DFT results

## Ru(0001), with a quarter layer of O in hcp hollows (2×2), C atom (bonded to 2 H, N and C; C-N 1.41 Å, C-C 1.51 Å) of intact adsorbed NEt3, coverage 0.99 per nm²
r2SCAN+rVV10 results
shortest bond length C-H: 1.09 Å
longest bond length C-H: 1.19 Å
height above the adsorbate-free surface's top heavy atom: 1.9 Å

## dissociative electron attachment to gas-phase GaHCl₂ yielding GaCl₂⁻ + H
PBE0-D3(BJ)//ωB97X-D3(BJ) results
remark: not checked against measurements
thermochemical threshold energy at 0 K: 0.16 eV

## gaseous SiH3(OH), name: silanol
binary-encounter-Bethe (BEB) theory on Hartree-Fock orbitals with an ωB97M-V threshold results
remark: not checked against measurements
total electron-impact ionization cross section at 12 eV: 0.0531 Å²
total electron-impact ionization cross section at 15 eV: 0.541 Å²
total electron-impact ionization cross section at 20 eV: 1.82 Å²
total electron-impact ionization cross section at 30 eV: 3.80 Å²
total electron-impact ionization cross section at 50 eV: 5.39 Å²
total electron-impact ionization cross section at 70 eV: 5.75 Å²

## H_i near the SiO₂/Si₀.₇₅Ge₀.₂₅(110) interface, Si₀.₇₅Ge₀.₂₅ strained to Si, Si₀.₇₅Ge₀.₂₅, 8.5 Å from interface 2, bonding to Si: 2 at charge +1, 1 at charge -1
HISS results
remark: one site in one model; the same calculation in HSE06 missed its lab check
effective correlation energy U (charge 0): -0.63 eV

## fcc nickel, Pt_Ni
RPBE results
remark: this method missed its lab check
change in formation energy at a hydrostatic volume change of -1.5%: 100 meV
change in formation energy at a hydrostatic volume change of +1.5%: -93 meV
change in formation energy at -2% biaxial strain in the (111) plane: 205 meV
change in formation energy at +2% biaxial strain in the (111) plane: -162 meV
change in formation energy at -1% strain under uniaxial stress along [100]: 19 meV
change in formation energy at +1% strain under uniaxial stress along [100]: -18 meV

## extra Cu atom in OSG (SiCOH) in which one quarter of the bridges are CH₂, in charge state 0, mean value across supercells
r2SCAN results
remark: the glass is a bond-switching model; a saddle is unconfirmed
Bader charge of Cu (at the transition state of migration): 0.27 e
net spin moment (at the transition state of migration): 1 μB
distance from Cu to its nearest atom (at the transition state of migration): 1.57 Å
strain energy of the glass (at the transition state of migration): 1.49 eV

## Si₀.₅Ge₀.₅(100)-(2×1), initially with one H on each dimer atom, in which 4.9 H per nm² have been swapped for Br, reaction H(surface) + 1/2 Br2(g) → Br(surface) + 1/2 H2(g), 1.23 nm² slab cell
HSE06//r2SCAN+rVV10 results
remark: r2SCAN+rVV10 missed its lab check on metals; one random arrangement of the alloy
mean reaction energy (from zero up to this coverage): -1.19 eV

## amorphous InGaZnO4, O atom (neighbours Ga at 1.86 Å (which has 4 O), Zn at 2.02 Å (4 O), In at 2.19 Å (5 O), In at 2.26 Å (6 O); 2.57 Å from the defect) at an O vacancy (charge 0; the missing O was bonded to 2 In, 1 Ga and 1 Zn; nearest metals In at 2.1 Å, Zn at 2.2 Å, In at 2.3 Å, Ga at 2.4 Å and Zn at 3.3 Å), 1 eV broadening, energy scale calibrated to ZnO's measured peak
r2SCAN with half a core hole results
remark: such values missed their lab check; a learned potential made the glass
onset of the O K-edge absorption (where the cross-section reaches 0.25 Mb): 531.97 eV
centroid of the O K-edge absorption (over 528 to 548 eV): 538.76 eV
peak energy of the O K-edge absorption (1st of 3 peaks): 534.6 eV
peak energy of the O K-edge absorption (2nd of 3 peaks): 536.5 eV
peak energy of the O K-edge absorption (3rd of 3 peaks): 538.9 eV

## wurtzite AlN with Zn on 16.7% of the cation sites and V on 8.33% of the cation sites, stress-free, one quasi-random Al36Zn8V4N48 cell, uniform polarization reversal through the layered hexagonal structure
HSE06 on r2SCAN+rVV10 geometries results
remark: a structure has almost no gap, so the k-mesh may be too coarse
theoretical band gap (at the transition state): 0.48 eV

## gas-phase reaction SiMe2Cl2 + HF → SiMe2FCl + HCl
PBE0-D3(BJ) results
magnitude of the transition state's imaginary frequency: 191 cm-1
F-H distance in the transition state (breaking bond): 0.980 Å
Si-Cl distance in the transition state (breaking bond): 2.343 Å
Cl-H distance in the transition state (forming bond): 1.819 Å
Si-F distance in the transition state (forming bond): 2.107 Å

## graphene-supported Pt_4 cluster, lowest-energy 2D structure, lying flat
r2SCAN+rVV10 results
remark: the flat form may be barely stable, or a saddle
shortest Pt-Pt distance within the cluster: 2.54 Å
shortest distance to a surface C atom: 2.19 Å
net Bader charge on the cluster: 0.22 e
net Hirshfeld spin moment on the cluster: 2.0 μB
adhesion energy against the free cluster frozen in this shape (positive if bound): 0.89 eV

## H adsorbed on clean Al(111), coverage 10.9 nm⁻², reaction 1/2 H2(g) → H(surface), 0.83 nm² slab cell
RPBE//r2SCAN+rVV10 results
remark: r2SCAN+rVV10 missed its lab check; a rebuilt layer, which a real surface needn't reach
mean reaction energy (from zero up to this coverage): 0.21 eV
mean reaction energy (from 7.3 per nm² up to this coverage): 0.23 eV

## gas-phase reaction TaO(OiPr)3 → TaO(OiPr)2 + OiPr
ωB97M-V//PBE0-D3(BJ) results
remark: not checked against measurements
bond dissociation enthalpy at 298 K: 488.7 kJ/mol
Gibbs energy of reaction at 298 K and 1 bar: 424 kJ/mol
Gibbs energy of reaction at 500 K and 1 bar: 379 kJ/mol
Gibbs energy of reaction at 700 K and 1 bar: 333 kJ/mol

## reaction SiH(CH=CH2)(g) + e⁻ → SiH⁻(g) + C₂H₃(g)
CCSD(T)//ωB97X-D3(BJ) results
remark: not checked against measurements
thermochemical threshold energy at 0 K: 2.35 eV

## the gas-phase dissociation NbF5(NH3) → NbF5 + NH3
r2SCAN-D4//ωB97X-D3(BJ) results
remark: not checked against measurements
bond dissociation energy at 0 K: 1.16 eV

## amorphous In-Ga-Zn oxide (In:Ga:Zn = 2:1:3), O atom (bonded to 2 In, 1 Ga and 1 Zn; 2.65 Å from the defect) at interstitial H (charge -1; as H on metal; nearest metals Ga at 1.6 Å, Ga at 2.0 Å, Zn at 2.6 Å, Zn at 3.1 Å and In at 3.3 Å)
r2SCAN results
remark: not checked against measurements; a learned potential made the glass; usually not the lowest form at this charge; without the cell's charged background, about 0.2 eV higher per unit of positive charge; with the core hole its sign may differ
initial-state O 1s binding-energy shift (relative to its element's mean in the defect-free film): -0.02 eV
initial-state O 1s binding-energy shift (relative to the same atom without the defect): -0.06 eV

## adlayer of iPr-dad on Ni-terminated δ-Ni2Si(100) (axes b < a < c), 1.57 nm² cell, iPr-dad: 1,4-diisopropyl-1,4-diazabutadiene
rev-vdW-DF2 results
remark: not checked against measurements
mean adsorption energy per adsorbate (negative if bound) (0.6 per nm²): -2.68 eV
mean adsorption energy per adsorbate (negative if bound) (1.3 per nm²): -2.64 eV
mean adsorption energy per adsorbate (negative if bound) (2.5 per nm²): -1.41 eV

## α-quartz SiO2 (P3221), interstitial H, in its lowest form at each charge
r2SCAN results
remark: not checked against measurements
relaxation volume (charge -1, Fermi level at the valence band top): 16.4 Å³
relaxation volume (charge -1, Fermi level at the conduction band bottom): 1.5 Å³
slope of the formation energy with tensile biaxial strain in the (001) plane (charge -1, Fermi level at the valence band top): -63 meV/%
slope of the formation energy with tensile strain under uniaxial stress along [100] (charge -1, Fermi level at the valence band top, minimum over orientations): -57 meV/%
slope of the formation energy with tensile strain under uniaxial stress along [100] (charge -1, Fermi level at the valence band top, maximum over orientations): -9 meV/%

## the aqueous cleavage of the Hf-O bond of Hf(OH)3-OHf(OH)3 (a cluster model of HfO2) by H2O2 (keeping its O-O bond), 3 further explicit waters, etchant at 1 mol/L, a path on which the metal first binds the new group
r2SCAN-D4/SMD//B3LYP-D4 results
remark: this method missed its lab check; the change with temperature is unreliable; the metal has fewer neighbors than in many solids, so may react far more easily than its film; the metal may hold too few waters; ωB97M-V's barriers on metals are below measured ones; forms with a further bridge, which can be much lower, were left out
log10 of the Eyring rate per bond in s⁻¹ (80 °C, 1 mol/L of etchant): 5.6

## germanium-I, Sn_Ge-N_Ge complex, experimental lattice constants, q = +1
r2SCAN results
remark: such values missed their lab check; one k-point can split like atoms by about 0.3 eV
initial-state Ge 2p binding-energy shift from the perfect crystal (mean over 3 atoms 2.7 Å from the defect's centre): 1.01 eV
initial-state Ge 2p binding-energy shift from the perfect crystal (mean over 3 atoms 3.3 Å from the defect's centre): 0.14 eV
initial-state Ge 2p binding-energy shift from the perfect crystal (mean over 5 atoms 4.0 Å from the defect's centre): 0.29 eV
initial-state Ge 2p binding-energy shift from the perfect crystal (mean over 3 atoms 4.8 Å from the defect's centre): 0.23 eV

## HCHO/α-Al₂O₃(0001) (clean surface), adsorbed as the whole molecule, 0.73 per square nanometre
r2SCAN+rVV10 results
net Bader charge on the adsorbate: -0.31 e
vacuum level shift on adsorption: 0.36 eV

## an O vacancy in amorphous In-Zn oxide (In:Zn = 1:3), 153-atom sample no. 2
HSE06 (relaxed in HSE06) results
remark: a learned potential made the glass; not checked against measurements
long-range migration barrier from the deepest site (charge +2): 1.54 eV

## the gas-phase reaction [AlMe2(NH2)]2 → 2 AlMe2(NH2)
ωB97M(2)//PBE0-D3(BJ) results
remark: not checked against measurements
dissociation enthalpy at 298 K: 231.4 kJ/mol

## Pca2_1 HfO₂:(Y,Gd) with 6.25% Y and 6.25% Gd on the cation sublattice and 3.12% charge-compensating V_O on the O sublattice, unstressed, disorder represented by a single Hf₂₈Y₂Gd₂O₆₂ quasirandom cell
r2SCAN results
remark: not checked against measurements
Hill bulk modulus: 206 GPa
Hill shear modulus: 94 GPa

## Si(001)-(2×1) with no spectator adsorbates around the reaction site, reaction SiH3* → SiH2* + H* (decomposition of an adsorbed fragment; the group's H moves to a surface Si atom that is bonded to its site, and its Si atom bonds to a surface Si atom that is bonded to its site) at neighbouring atoms of two dimers in one row (Si-SiH3 and Si-H), in-plane supercell area 2.36 nm²
r2SCAN+rVV10 results
remark: not checked against measurements
reaction energy (to the product, at the best site found): -0.93 eV

## Pd single atom + V_S(top) in free-standing 1T-SnS₂ monolayer, as adsorbed, incident from above, supercell with 47 atoms in the sheet
r2SCAN+rVV10 results
highest filled level relative to the vacuum (on the atom's side): -6.54 eV
lowest empty level relative to the vacuum (on the atom's side): -4.94 eV

## (110)-oriented rutile SnO₂ with a bare surface, reaction Sn* + CH3OH(g) → Sn(OCH3)* + H* (on O) at a top Sn atom (originally bonded to 5 O), 1.29 nm² slab cell
rev-vdW-DF2//r2SCAN+rVV10 results
remark: not checked against measurements; sensitive to the slab's thickness
reaction energy of the ligand's uptake: -1.76 eV

## an adlayer of C6H6 on Si/Ti-terminated C54-TiSi2(131) (axes a < b < c), 1.11 nm² cell
rev-vdW-DF2 results
work function (0.9 per nm²): 3.85 eV
mean Bader charge per adsorbate (0.9 per nm²): -0.35 e
work function (1.8 per nm²): 3.58 eV
mean Bader charge per adsorbate (1.8 per nm²): -0.24 e
work function (2.7 per nm²): 3.15 eV
mean Bader charge per adsorbate (2.7 per nm²): -0.18 e

## zirconium–rhenium neutral-atom pair in isolation, most stable electronic state found, E = 0 for the dissociated atoms
scalar-relativistic CCSD(T) results
remark: not checked against measurements
interaction energy (0.7 Å apart): 1036.2 eV
interaction energy (0.8 Å apart): 615.1 eV
interaction energy (0.9 Å apart): 367.9 eV
interaction energy (1 Å apart): 221.0 eV

## amorphous In-Ga mixed oxide with a molar In-to-Ga ratio of 1:1, O atom (neighbours Ga at 1.83 Å (which has 3 O), In at 2.24 Å (6 O), In at 2.36 Å (7 O), In at 2.59 Å (6 O); 2.9 Å from the defect) at an O vacancy (charge +1; the missing O was bonded to 1 In and 2 Ga; nearest metals Ga at 1.7 Å, Ga at 1.7 Å, In at 2.6 Å, In at 3.6 Å and In at 3.9 Å)
LAK on r2SCAN geometries results
remark: a learned potential made the glass; this form is never the stable one in HSE06
net s spin on the atom (in its PAW sphere): 0.006 electrons
net p spin on the atom (in its PAW sphere): 0.109 electrons

## m-HfO₂(010) between two W(110) contacts (5.6 extra O/nm²), Hf atom (bonded to 6 O at 2.01 to 2.30 Å and 1 N at 2.26 Å; bonded to the added N; 2.7 Å into the monoclinic HfO2(010) from the electrode's outer plane) at interstitial N (1.7 Å into the monoclinic HfO2(010) from the electrode's outer plane) in a stack
PBEsol ΔSCF on r2SCAN geometries results
remark: atoms' shifts narrowly missed their lab check; one small model of the interface; atoms move off their sites; a final state screened by an electron from the metal, up to 1 eV under the poorly screened one; the oxide's binding energies are probably too high
difference of the Hf 4f binding energy from that of gaseous HfF4 (the solid's counted from the Fermi level, and the gas's from the vacuum level): -9.24 eV

## otherwise clean GaAs(001)-β2(2×4), reaction Cl* + H* → HCl(g) (recombinative desorption) at a threefold atom at the trench's edge and the dimer atom that it bears (Ga-Cl and As-H), 2.55 nm² cell
HSE06-D3(BJ)//r2SCAN+rVV10 results
remark: r2SCAN+rVV10 missed its lab check on barriers
activation barrier: 1.35 eV
reverse barrier (from the adsorbed products): 0.23 eV
overall barrier (largest rise from any state to a later one, desorption included): 1.49 eV